| Compound | Space group | System | Functional | Result |
|---|---|---|---|---|
| LiZnIn<sub>7</sub>Te<sub>8</sub> | R3m | - | r²SCAN+rVV10 | modulus of rigidity 14 GPa; Young's modulus E 36 GPa |
| Ba<sub>5</sub>BeB<sub>2</sub>N<sub>6</sub> | P4/mmm | neutral vacant barium site (VBa), Ba-rich conditions | r²SCAN+rVV10 | defect formation energy 3.8 eV |
| TlAgMgHgSe<sub>4</sub> | I-4 | - | r2SCAN | ΔH<sub>f</sub> -0.5 eV atom⁻¹ |
| TiB<sub>4</sub>O<sub>2</sub>N<sub>4</sub> | P3 | - | r2SCAN | ΔH<sub>f</sub> -1.9 eV atom⁻¹ |
| LuHf2Ta4N8 | P2/m | - | r2SCAN | bulk modulus K 264 GPa |
| Nb<sub>2</sub>AuB<sub>3</sub>(010) | Cmcm | slab: large | RPBE | hydrogen adsorption energy calculated with the RPBE functional 0.09 eV |
| AgCd<sub>2</sub>AlO<sub>4</sub> | I-4 | - | r2SCAN | ΔH<sub>f</sub> -1.6 eV atom⁻¹ |
| NiMnF<sub>4</sub> | P2<sub>1</sub>/c | - | r²SCAN+U | bulk modulus K 121 GPa |
| ZnHfN<sub>2</sub> | Pm | - | r2SCAN | volume 13 A^3/atom |
| TiPt<sub>6</sub>Zn | P4/mmm | - | r2SCAN | bulk modulus K 247 GPa |
| InSn<sub>2</sub>Te<sub>2</sub>Br(101) | P2<sub>1</sub>/m | - | r²SCAN+rVV10 | surface energy γ 0.3 J/m^2 |
| ordered CoSe<sub>0.5</sub>S<sub>1.5</sub> | P2<sub>1</sub> | - | r2SCAN | volume 15 A^3/atom |